DFT results

According to PBE0, 1T-PtS2 (space group P-3m1) (remark: it relaxed far from the starting structure; the highest of several in any direction) has an ωLO(Γ) of 352 cm^-1. According to MS2, wurtzite AlN (space group P63mc, #186) has a computed band-gap energy of 4.65 eV. As measured, it has a band gap of 6.2 eV (wurtzite, 298 K).